Calculated properties

With PBEsol on r2SCAN geometries, we obtain for vanadium in place of an tantalum atom in amorphous Ir₄₅Ta₅₅ (arithmetic mean over sites) (remark: the same calculation in r2SCAN missed its lab check; a learned potential made the glass; only 2 sites gave a value; sites were chosen for an easy hop of the host's atom) an activation energy of the vacancy hop relative to Ta's own (barrier difference less binding) of 0.93 eV.

Calculations on a Si atom (in I3Si; bonded to 3 I, and to O of the surface) of reacted SiI4 (split into I3Si (on Hf and O) and I (on Hf)) on hydroxylated m-HfO₂(1̄11) slab with 2.3 singly coordinated and 2.3 bridge-bonded OH groups per nm² of surface (coverage 0.76 × 10¹⁴ cm⁻²) with r2SCAN ΔSCF on r2SCAN+rVV10 geometries (remark: not checked against measurements; other products may be lower) yield a core-level Si 2p3/2 binding-energy shift (relative to Si bonded to 4 I in gaseous SiI4) of -0.99 eV, an initial-state part of the Si 2p3/2 shift (relative to Si bonded to 4 I in gaseous SiI4) of -0.27 eV and a final-state (screening) part of the Si 2p3/2 shift (relative to Si bonded to 4 I in gaseous SiI4) of -0.72 eV.

Calculations on the reaction Co(acac)* + H* → Co* + Hacac* on Co/Si-terminated CoSi2(110) (Hacac: acetylacetone (enol), acac: acetylacetonate) with rev-vdW-DF2 (remark: this method puts whole depositions too far uphill) yield a reaction energy (each species adsorbed separately) of -0.31 eV.

With RPBE on rescaled r2SCAN geometries (VASP), we obtain for Ir substituting for Au at the (111) coherent twin boundary in gold (Au) in Fm3̄m (remark: not checked against measurements) a segregation energy (on the site nearest the fault plane, negative if bound) of 0.055 eV and a segregation energy (on the lowest site near the fault, negative if bound) of 0.038 eV.

With TASK, we obtain for W replacing Ga near the interface of an amorphous Al₂O₃ layer on amorphous InGa₃Zn₂O₈ (distance from interface 1 into the amorphous InGa₃Zn₂O₈: 0.6 Å) (remark: one site in one model; one charge is only metastable; includes a wider rearrangement of the stack; an unsure charge correction) a transition level above valence band of amorphous InGa3Zn2O8 (+3/+2) of 4.08 eV and a transition level above valence band of amorphous InGa3Zn2O8 (+3/+1) of 3.31 eV.

With binary-encounter-Bethe (BEB) theory on Hartree-Fock orbitals with an ωB97M-V threshold, we obtain for gaseous FeH (name: iron monohydride) (remark: not checked against measurements; Hartree-Fock's electronic state differs from DFT's, so it's rougher) a total electron-impact ionization cross section at 8 eV of 0.123 Å², a total electron-impact ionization cross section at 10 eV of 0.775 Å², a total electron-impact ionization cross section at 12 eV of 1.34 Å², a total electron-impact ionization cross section at 15 eV of 2.11 Å², a total electron-impact ionization cross section at 20 eV of 3.11 Å² and a total electron-impact ionization cross section at 30 eV of 4.21 Å².

With rev-vdW-DF2, we obtain for H₂O* on Al/Rh-terminated RhAl(110) precovered with 3.0 AlCl/nm² (cell cross-section 1.01 nm^2) (remark: the search may have missed a lower arrangement of the layer) a net Bader charge on the adsorbate of -0.09 e, a work function change on adsorption of -0.68 eV and a highest harmonic wavenumber of the adsorbate of 3482 cm-1.

Calculations on a Zn atom (bonded to 5 O; to 4 O without the defect; 2.72 Å from the defect) at an O vacancy holding two H (charge 0; as two H on metals; the missing O was bonded to 2 In and 1 Zn; nearest metals Zn at 2.0 Å, In at 2.2 Å, In at 2.5 Å, Zn at 2.7 Å and In at 3.5 Å) in amorphous In-Zn-O with In:Zn = 5:1 with HSE06 on r2SCAN geometries (remark: such values missed their lab check; a learned potential made the glass; includes a lasting rearrangement of the glass) yield a quadrupole coupling C_Q of ⁶⁷Zn of -18.0 MHz.

With ωB97M-V/SMD//B3LYP-D4, we obtain for HF attack in aqueous solution that breaks the Si–Si bond of the silicon model compound SiH₃-SiH₃ (explicit solvation by 4 further H2O, 1 mol dm⁻³ etchant, by an associative mechanism) (remark: this method missed its lab check; a structure keeps a stray imaginary mode) a gas-phase electronic part of the Gibbs energy barrier at 25 °C of 98.3 kJ/mol, a continuum solvation part of the Gibbs energy barrier at 25 °C of -37.6 kJ/mol, a zero-point part of the Gibbs energy barrier at 25 °C of -4.3 kJ/mol, a thermal enthalpy part of the Gibbs energy barrier at 25 °C of 4.3 kJ/mol and an entropic (-TΔS) part of the Gibbs energy barrier at 25 °C of 37.2 kJ/mol.

With DD-PBE0 on HSE06 geometries, we obtain for Ca at the Y position (CaY) in cubic yttrium oxide (charge 0, spin 1/2, on the Y site with 6 O at a mean 2.28 Å, about C1 symmetry, nucleus: O with 4 Y at 2.27 to 2.35 Å, 2.82 Å from the atom with the most spin) (remark: a lower, rearranged state exists) an isotropic ¹⁷O hyperfine coupling a of -9.09 MHz, an axial ¹⁷O hyperfine coupling b (A∥ = a + 2b) of -11.7 MHz, a quadrupole coupling eQVzz/h of ¹⁷O of -1.70 MHz and a net spin on the atom (in its Voronoi cell) of 0.068 electrons.

Calculations on a Zn atom (bonded to 4 O at 1.91 to 2.07 Å) in amorphous Ga-Zn-O with Ga:Zn = 2:1 (quenched structure 8, no defects) with LAK on r2SCAN geometries (remark: such values missed their lab check; a learned potential made the glass) yield a quadrupole coupling C_Q of ⁶⁷Zn of -14.8 MHz.

Calculations on the reaction MoO2(acac)2* → MoO2(CH3C(O)CHC(CH2)O)(acac)* + H* on Mo(321) precovered with 5.4 Si per nm² (1.67 nm² cell, acac: acetylacetonate) with optB88-vdW//rev-vdW-DF2 (remark: the same calculation in rev-vdW-DF2 missed its lab check on clean surfaces' barriers; the clean surface was searched harder than the layer; it binds differently on the clean surface) yield an energy of the transition state less that on the clean surface, both relative to the gas of 2.94 eV.

With r2SCAN, we obtain for a F–Mg defect pair (Fᵢ–Mg_Si) in 4H-silicon carbide (4H polytype, charge -1, C1 but nearly Cs symmetry, local vibrational mode: the 5th highest of 6 found about its light atoms, mostly of atoms other than the defect's F and Mg, in a phonon gap) (remark: its lab check passed, but had no case like this; the structure changed as it relaxed; further local modes may be missing) an isotope shift of the harmonic wavenumber (²⁶Mg in place of ²⁴Mg at the defect's Mg) of -2.4 cm-1 and an isotope shift of the harmonic wavenumber (¹³C in place of ¹²C at a C 2.03 Å from the defect's Mg) of -6.9 cm-1.

With DD-PBE0 on HSE06 geometries, we obtain for Ir at the Ga position (IrGa) in gallium nitride (GaN) (charge -1, spin 3/2, about C3v symmetry, nucleus: Ga with 4 N at 1.91 to 1.95 Å, 3.25 Å from the atom with the most spin, mean of 3 alike) (remark: the isotropic part lacks core polarization) an isotropic ⁶⁹Ga hyperfine coupling a of 5.19 MHz and an axial ⁶⁹Ga hyperfine coupling b (A∥ = a + 2b) of -0.70 MHz.

Calculations on the reaction O-GaMe2* + glycol → O-GaMe(OCH2CH2OH)* + CH4 (co-reactant's ligand exchange; following O-H* + GaMe3 → O-GaMe2* + CH4; the grafted Ga is bonded to one O and one OH of the surface) on α-cristobalite SiO₂(101) surface with 4.9 single silanol groups/nm² (slab area 1.63 nm² per cell) with HSE06-D3(BJ)//r2SCAN+rVV10 with a CCSD(T) cluster correction (remark: not checked against measurements; includes a rearrangement of the surface) yield an adsorption energy before reaction (negative if bound) of -1.23 eV.

Calculations on ruthenium acetylacetonate Ru(acac)3 on ruthenium (0001) precovered with boron at 23.9 atoms/nm² (1.59 nm² cell, acac: acetylacetonate) with RPBE//rev-vdW-DF2 (remark: the same calculation in rev-vdW-DF2 missed its lab check on clean surfaces; the search may have missed a lower arrangement of the layer) yield an adsorption energy (negative if bound) of 0.66 eV and a change in adsorption energy from the clean surface (positive if weaker) of -0.39 eV.

With HSE06, we obtain for Os at the Al position (OsAl) in alpha-alumina (charge 0, spin 1/2, about C3 symmetry, nucleus: O with 3 Al at 1.82 to 1.96 Å and 1 Os at 2.02 Å, 2.02 Å from the atom with the most spin, mean of 3 alike) an isotropic ¹⁷O hyperfine coupling a of -2.56 MHz, an axial ¹⁷O hyperfine coupling b (A∥ = a + 2b) of -5.25 MHz, a quadrupole coupling eQVzz/h of ¹⁷O of -3.19 MHz, a field-gradient asymmetry η of 0.80, a net spin on the atom (in its Voronoi cell) of 0.034 electrons and a net p spin on the atom (in its PAW sphere) of 0.015 electrons.

With r2SCAN+rVV10//rev-vdW-DF2, we obtain for the reaction Al(EtCp)(CH3)* → Al(EtCp)* + CH3* on Al/Ru-terminated RuAl(110) (remark: this method puts whole depositions too far uphill; an adsorbate's ring lies on the surface, and has nearly left its metal; the slab's lower magnetic state isn't used) a reaction energy (each species adsorbed separately) of 0.08 eV.

With HSE06 (relaxed in HSE06), we obtain for interstitial O in amorphous In-Ga-Zn oxide (In:Ga:Zn = 2:1:2) (at a site where it rests at charge 0 as a peroxide ion, with O bonded to Ga at 1.97 Å, In at 2.24 Å, and O bonded to Zn at 1.98 Å, Zn at 2.00 Å, Zn at 2.43 Å) (remark: a learned potential made the glass; not checked against measurements, and a related check on crystals missed; one site in one model; a lower form exists; includes a lasting rearrangement of the glass) a transition level below conduction band (-1/-2) of 1.29 eV, a transition level above valence band (0/-2) of 1.41 eV and a transition level above valence band (-1/-2) of 0.97 eV.

With r2SCAN ΔSCF on r2SCAN+rVV10 geometries, we obtain for a Hf atom (bonded to O and 11 C, and to O of the surface) of intact adsorbed Hf(MeCp)2Me(OMe) on hydroxylated monoclinic ZrO2(-111), with 4.5 bridging OH per nm² (coverage 0.75 per nm²) (remark: its lab check passed, but had no case like this; its calibration, in a metal, may not carry over; less sure for a transition metal in a compound) a core-level Hf 4f7/2 binding energy (from the vacuum level of the adsorbate-free surface, calibrated to one measured line) of 20.81 eV.

With PBEsol, we obtain for the solute Sb on the (111) surface of Cu in Fm-3m (unreconstructed, with the B step (close-packed, with a triangular microfacet), on the vicinal (332) surface with terraces 11.7 Å wide, one Sb per 7.6 Å of step, with Sb in place of a top-layer Cu atom in the terrace's middle) a height above the unrelaxed terrace of 0.50 Å and a shortest Sb-Cu distance of 2.62 Å.

With r2SCAN-D4//ωB97X-D3(BJ), we obtain for the gas-phase abstraction Ru(C2H5)Cp(CO)2 + O → Ru(C2H4)Cp(CO)2 + OH (remark: the same calculation in ωB97M-V missed its lab check on activation energies) an activation enthalpy at 298 K (from separated reactants, triplet path) of -37.4 kJ/mol.

Calculations on WC in P-6m2 (WC-type structure, under a constant hydrostatic pressure of 4 GPa, in tension along [2-1-10], other stresses relaxed, stress and strain counted from the hydrostatic state) with r2SCAN yield a shortest W-C distance (among the unstrained crystal's neighbours, at the highest stress) of 2.13 Å and a longest W-C distance (among the unstrained crystal's neighbours, at the highest stress) of 2.37 Å.

With HSE06 at r2SCAN's lattice, we obtain for a N–Ga defect pair (NO–GaZn) in zinc oxide (ZnO) (charge 0, Cs symmetry, local vibrational mode: the 2nd highest of 4) (remark: its lab check passed, but had no case like this; may lie within the host's longitudinal optical band) a harmonic wavenumber of 622 cm-1.

With r2SCAN+rVV10//rev-vdW-DF2, we obtain for the reaction HfCp2N* → HfCp2* + N* on Hf/N-terminated HfN(100) (remark: this method puts whole depositions too far uphill; an adsorbate's ring lies on the surface, and has nearly left its metal) a reaction energy (each species adsorbed separately) of 2.35 eV.

With rev-vdW-DF2 on r2SCAN+rVV10 geometries, we obtain for one Se atom on suspended monolayer hexagonal BN with a 21.8° tilt boundary composed of pentagon and heptagon rings that has B–B bonds (the relaxed defect's faces differ, one named the top side) (remark: r2SCAN+rVV10 missed the one such barrier measured; bonds of the sheet break open; partly strain, at r2SCAN+rVV10's lattice constant) an energy relative to the free atom (at the transition state for passing through) of 2.87 eV and an energy relative to an adatom on the pristine sheet (at the transition state for passing through) of 3.53 eV.

With r2SCAN, we obtain for Fe on N's site in VN in P-6m2 a Bader charge of Fe of -0.44 e, a magnetic moment of Fe of 0 μB, a relaxation volume of 9.6 Å³, a shortest Fe-V distance of 2.04 Å and a shortest Fe-N distance of 2.14 Å.

With LAK on r2SCAN geometries, we obtain for an O atom (bonded to 1 In and 2 Ga; 3.07 Å from the defect) at an O vacancy (charge 0; the missing O was bonded to 2 In and 2 Ga; nearest metals Ga at 1.6 Å, In at 2.1 Å, Ga at 2.2 Å, In at 2.4 Å and Ga at 3.4 Å) in amorphous In-Ga-O with In:Ga = 2:1 (remark: such values missed their lab check; a learned potential made the glass; the structure isn't a minimum in HSE06) a quadrupole coupling C_Q of ¹⁷O of 4.61 MHz.

Calculations on a surface Si atom (bonded to Si and 4 Ti, and to Zr of the adsorbate; 0.3 Å below the adsorbate-free surface's top heavy atom) beside intact adsorbed Zr(NMe2)4 on clean (001) face of TiSi₂ in the C54 structure (coverage 0.64 × 10¹⁴ cm⁻²) with r2SCAN on r2SCAN+rVV10 geometries (remark: the thin slab distorts; the surface is metastable, as it has a lower form; a bond of the surface opens) yield a Bader charge of Si (ground state) of -0.94 e and a Bader charge of Si (with the core hole, counting its charge) of -1.43 e.

With PBEsol, we obtain for a single Mg adatom on monolayer MoTe₂ (adsorbed without reacting with the surface) (remark: the same calculation in r2SCAN+rVV10 missed its lab check) a binding energy against the free atom (positive if bound) of 0.39 eV.

Calculations on interstitial H in amorphous Ga-Zn oxide (Ga:Zn = 1:5) (mean over samples) with HSE06 + transition-state theory with r2SCAN prefactors (remark: a learned potential made the glass; the activation energy is too high, to judge by measurements) yield a log10 of the defect's diffusivity in cm²/s (at 100 °C, Fermi level at the conduction band minimum, with trapping at charge -1) of -18.4.

Calculations on chemical (antisite) disorder in Pt₂Al₃ in P3̄m1 (S_LRO = 0.00, versus 1 for the ordered crystal and 0 for random site occupancy) with PBEsol (remark: the lattice partly rebuilt itself on relaxing; a cell changed shape, which a film might not allow; not fully relaxed) yield a shortest distance from Pt to the nearest Pt of 2.63 Å, a shortest distance from Pt to the nearest Al of 2.36 Å and a shortest distance from Al to the nearest Al of 2.55 Å.